Computed values

cubic TaNb<sub>6</sub>Au in Pm-3 was studied in PBEsol, where its computed band gap E<sub>g</sub> equals 0.00 eV.
Within LDA, monoclinic Nb<sub>2</sub>Ta in C2/m is found to have a computed band gap E<sub>g</sub> of 0.00 eV.
Within vdW-DF, YPt2Al in P63/mmc is found to have a computed band gap E<sub>g</sub> of 0.00 eV.
Within HSE06, cubic LaPdSb in F-43m is found to have a computed band gap E<sub>g</sub> of 0.60 eV.
monoclinic TiNb<sub>4</sub> in C2/m was studied in r2SCAN+SOC, where its computed band gap E<sub>g</sub> equals 0.00 eV.
rhombohedral PbZrO<sub>3</sub> in R-3c was studied in HSE06 (remark: doubtful: two programs disagree under PBEsol), where its computed band gap E<sub>g</sub> equals 3.80 eV.
rhombohedral PbB<sub>2</sub>ZrS<sub>6</sub> in R-3 was studied in HSE06, where its computed band gap E<sub>g</sub> equals 1.95 eV.
Ba3SeO6 in R-3 was studied in PBE0, where its computed band gap E<sub>g</sub> equals 5.62 eV.
Within HSE06, FrLi3S2 in P-3m1 (+2% biaxial strain in the (10-10) plane) is found to have a computed band gap E<sub>g</sub> of 3.47 eV.
Within HSE06, rhombohedral YAsO<sub>3</sub> in R3m is found to have a computed band gap E<sub>g</sub> of 5.58 eV.
Within HSE06, monoclinic W<sub>2</sub>S<sub>3</sub>O<sub>3</sub> in C2/m (remark: doubtful: it relaxed to a cell whose proportions differ from the given one's by over 8%) is found to have a computed band gap E<sub>g</sub> of 0.23 eV.
tetragonal ZrCu<sub>5</sub>Ga in P4/mmm was studied in r2SCAN+SOC, where its computed band gap E<sub>g</sub> equals 0.00 eV.
Within PBE0, rhombohedral ScAs<sub>3</sub>Se<sub>2</sub>Te<sub>4</sub> in R3m is found to have a computed band gap E<sub>g</sub> of 1.38 eV.
Within r2SCAN+D3(BJ), Cs2LiAuF6 in I4/mmm (+6.75% shear strain between [110] and [001]) is found to have a computed band gap E<sub>g</sub> of 2.17 eV.
Within MS-PBEl, orthorhombic Hf<sub>2</sub>TiZr<sub>6</sub>Ag<sub>3</sub> in Cmmm ((001) plane strained biaxially by -1.5%) is found to have a computed band gap E<sub>g</sub> of 0.00 eV.
Within EV93, hexagonal CdS in P6<sub>3</sub>mc (P = 1.5 GPa) is found to have a computed band gap E<sub>g</sub> of 1.96 eV. When CdS (sphalerite, F-43m) at ambient pressure is measured, the band gap is 2.42 eV (298 K).